compound  system  method  remark  net Ir growth per cycle (400 °C) [atoms/nm²]
three-step thermal ALD of iridium on the Ir(111) surface with an IrCp(COD)–O$_2$–NH$_3$ pulse sequence  doses: 10 Pa for 2 s then 100 Pa for 10 s then 100 Pa for 10 s, with 5 s purges, cod: 1,5-cyclooctadiene  a mean-field microkinetic model on rev-vdW-DF2 (worse than guessing on published processes)  this model missed its lab check; the model has no sink for the precursor's carbon, so any that stays limits growth; etching; that may be false, as this functional puts deposition too far uphill; the outcome rests on a by-product's vapour pressure, which is very unsure; etching may be this functional's error  -5.5